formula	space group	system	functional	remark	result
ordered HfGe0.5Si0.5Te	P-4m2, No. 115	+3% biaxial strain parallel to (001), zero out-of-plane strain	DFT (PBEsol)	doubtful	N(E) within ~0.2 eV of EF 0.103 states/eV per atom; energy relative to the unstrained structure 26.60 meV atom⁻¹
L12 ScIr3	Pm-3m, No. 221	-	PET-OMat-S (machine-learned potential)	-	polycrystalline longitudinal elastic wave velocity vl 4.631 km/s; S-wave velocity of the polycrystalline material 2.512 km/s; Debye temperature from elastic wave velocities 335.7 K